| Crystal | System | Functional | Remark | Result |
|---|---|---|---|---|
| the second transition state in the aqueous oxidation of the Ge-Ge bond of Ge(GeH3)2F-GeH3 (a cluster model of germanium) by H2O2 | 3 further explicit waters, etchant at 1 mol/L, multistep oxidation; at this point: Ge-O forms, Ge-Ge breaks and O-O breaks | ωB97M-V/SMD//B3LYP-D4 | - | Wiberg bond index (WBI) for the Ge-Ge bond to the departing group 0.73; IAO charge on the central Ge atom 0.61 e; q_IAO(leaving Ge) 0.29 e |
| 0.25 ML O(hcp)/Ru(0001)-(2×2) | O atom (in C5O5W; bonded to C, and to Ru of the surface; one of 2 alike) of reacted W(CO)6 (split into C5O5W (on Ru) and CO (on Ru)), coverage 0.99 per nm² | RPBE ΔSCF on r²SCAN+rVV10 geometries | its lab check passed, but had no case like this; other products may be lower | Fermi-referenced O 1s XPS binding energy calibrated to a single measured peak 531.33 eV |